Simulation summary

[r2SCAN] C solute at the bcc Mo Σ7 (321)[-111] STGB, 1.08 solute atoms per nm² (remark: this method missed its lab check): E_seg at the most stable site (reference: most stable site in bulk Mo, negative = bound) = -1.85 eV